Calculated properties

Crystal	Symmetry	Functional	Modulus of elasticity in shear [GPa]	Tensile modulus [GPa]
LiCu2PS4	I-42m	r2SCAN	29	77
Ag2ZnSiS4	Pc	r2SCAN	20	56
Lu2OsIn	P4/mmm	r2SCAN+rVV10	57.1	144
LiIn5Te8	P-42m	r2SCAN+rVV10	14	35
MgZr8	Cmcm	r2SCAN	39	101
LiHf3N4	Pm-3m	r2SCAN	194	464
NaLiGa2Si4O12	C2	r2SCAN+rVV10	74	186
MgHg2Cd2Se5	I-4m2	r2SCAN+rVV10	14	39
Nd2Zn15Ge2	R-3m	r2SCAN	49	123
Heusler Ni2TaGa	-	r2SCAN+rVV10	54	149
Nd2TcN3	Immm	r2SCAN	107	266
Cd12Zn3GeSe16	I-43m	r2SCAN+rVV10	12	33
β-Sr2CrO4	-	r2SCAN+U	40	101
Tm2V3Ge4	P2_1/c	r2SCAN	86	202
MgNi15Si8O32	C2/m	r2SCAN+U	111	286
Ti3CBi	Cmcm	r2SCAN	56	146